DFT results

Task: estimate the HSE03 result for the (1 1 0) surface of Co5Mn in P4/mmm (slab thickness = 6.9 Å).
Answer: WF 4.07 eV

Q: What does vdW-DF2 give for the (101) surface of Sr5Ca in P4/mmm (13.2 Å film)?
A: The WF is 2.82 eV.

Q: What does SOGGA give for the (1 0 0) surface of ZnPd2LaMg in I-4m2 (slab thickness = 4.0 Å)?
A: The WF is 3.57 eV.

Q: What does r²SCAN+SOC give for the (11-20) surface of V6Mo in R-3 (5.6 Å film)?
A: The WF is 4.20 eV.

Q: What does HISS give for the (010) surface of Ru2AgCu3 in Amm2 (3.8 Å film)?
A: The WF is 4.22 eV.

Q: What does r2SCAN give for the (1 0 0) surface of AlNaSi in P4/nmm (slab thickness = 10.3 Å) (remark: doubtful)?
A: The WF is 3.56 eV.

Task: estimate the PBEsol+D3 result for a thin (0001)-oriented layer of CuAg4 (thickness ≈ 11 Å, indexed as {111} in the underlying cubic cell, Au substituted for the outermost Ag) (remark: doubtful).
Answer: WF 5.08 eV

Q: What does PBEsol give for the (0 1 0) surface of CuPt5 in Cmmm (slab thickness = 17.4 Å)?
A: The WF is 5.73 eV.

Task: estimate the r2SCAN result for the (010) surface of Ba4Sr3Ca2 in C2/m (13.3 Å film).
Answer: WF 2.53 eV

Q: What does HSE06 give for the (0001) surface of Mg2Ga in P63/mmc (21.6 Å film)?
A: The WF is 3.77 eV.

Task: estimate the r2SCAN result for the (1 1 0) surface of Au5Ta in P4/mmm (slab thickness = 6.2 Å).
Answer: WF 4.75 eV

Q: What does BEEF-vdW give for the (1 1 0) surface of PtSrO3 in Cmcm (slab thickness = 6.1 Å)?
A: The WF is 4.49 eV.

Q: What does v2-sregTM give for the (001) surface of Ir2Rh in Immm (12.1 Å film)?
A: The WF is 4.87 eV.

Q: What does PBEsol give for the (11-20) surface of Al3AgNiPt in P3m1 (slab thickness = 5.8 Å)?
A: The WF is 4.36 eV.

Q: What does r2SCAN give for the (0 0 1) surface of Sc5Sb4Te in I4/m (slab thickness = 5.8 Å)?
A: The WF is 3.91 eV.

Task: estimate the HSE06 result for a (100) film of Au6AgIn2 (about 9 Å thick, with Cd for the outermost In).
Answer: WF 4.33 eV

Q: What does HSE06 give for the (1 1 0) surface of Co3ZrSc2 in P4/mmm (slab thickness = 8.8 Å)?
A: The WF is 4.16 eV.

Q: What does PBEsol give for the (0 0 1) surface of Ni3V2 in Cmcm (slab thickness = 6.1 Å)?
A: The WF is 4.87 eV.

Q: What does vdW-DF-cx give for the (1 1 0) surface of ZnAu3Y4 in P4/mmm (slab thickness = 7.5 Å)?
A: The WF is 2.83 eV.

Q: What does LDA give for the (11-20) surface of ZnSrLiF6 in P312 (slab thickness = 5.1 Å)?
A: The WF is 8.84 eV.

Q: What does HISS give for the (1 0 0) surface of Ag5Au3 in I-4m2 (slab thickness = 6.1 Å)?
A: The WF is 4.36 eV.

Task: estimate the optB86b-vdW result for the (0 0 1) surface of Sc3SeS2 in Immm (slab thickness = 11.1 Å).
Answer: WF 3.16 eV

Task: estimate the HSE06 result for the (0 0 1) surface of Zn2Fe in Cmcm (slab thickness = 10.5 Å).
Answer: WF 4.56 eV

Task: estimate the r2SCAN result for the (0 1 0) surface of Sn2ZnSr in P2_1/m (slab thickness = 6.8 Å).
Answer: WF 4.04 eV